We ran r²SCAN+rVV10 on rescaled PBEsol geometries on the A step (close-packed, with a square microfacet) on the (111) surface of CoSi2 (fluorite structure, unreconstructed, terrace ending in a whole Si-Co-Si layer, one layer high, from the vicinal (223) surface with terraces 15.2 Å wide, third lowest-energy edge termination in PBEsol at midway chemical potentials, whose least coordinated atom is Co with 4 neighbours, with 1 fewer Si atom per period than the crystal and its terraces would have) (remark: such dipoles came out smaller than the few measured ones) and found that its dipole moment per step-edge period μ_step (positive for a work function decrease) is 0.715 D.